DFT results

| formula | symmetry | system | functional | remark | result |
|---|---|---|---|---|---|
| tetragonal zirconium(IV) oxide | - | Si_Zr center | HSE06 | this charge state isn't settled | dNN(Si–O) at q = -2 1.63 Å; silicon displacement from the lattice site in the -2 charge state 0.71 Å |
| ordered Mg0.5Zn0.5O | Pmc21 | Si_i center, an ordered alloy | r²SCAN | - | dNN(Si–O) at q = +4 1.63 Å; dNN(Si–O) at q = +2 1.68 Å |
| rhombohedral barium metatitanate | R3m | Si_Ti center | r²SCAN | - | dNN(Si–O) at q = 0 1.66 Å; silicon displacement from the lattice site in the 0 charge state 0.63 Å |